* Sr2BiTaO6 (space group P4/mmm): MACE-MPA-0 (machine-learned potential) volume per atom 15.6 Å^3/atom
* TaAs (space group I41md), on the lattice of MoAs: GGA-PBEsol shear modulus (VRH average) 112.1 GPa, VRH-averaged elastic modulus E 293.9 GPa, elastic stiffness c11 401.3 GPa, elastic stiffness c12 239.0 GPa, elastic stiffness c13 193.7 GPa, elastic stiffness c33 313.2 GPa